[MS-PBEl] Mo3Ag (P2/m): calculated energy band gap = 0.00 eV
[DFT-HSE06] MnCo (Pmma), +1% biaxial strain in (001), no Poisson relaxation: calculated energy band gap = 0.00 eV
[DFT-HSE06] Sr2Sc2O5 (C2/m): calculated energy band gap = 5.23 eV
[DFT-HSE06] Ag3Tl3Te4Se2 (C2/m): calculated energy band gap = 0.00 eV
[PBEsol+D3] KLiCu2Br4 (I222), ε = +1% along [010], all other strain components zero: calculated energy band gap = 1.78 eV
[DFT-PBEsol] Ta8MnMo (P-1), pressure: 7.5 GPa: calculated energy band gap = 0.00 eV
[DFT-PBEsol] NaAg3ZrSe4 (P-43m): calculated energy band gap = 1.11 eV
[DFT-HSE06] W2MoNi (P4/mmm): calculated energy band gap = 0.00 eV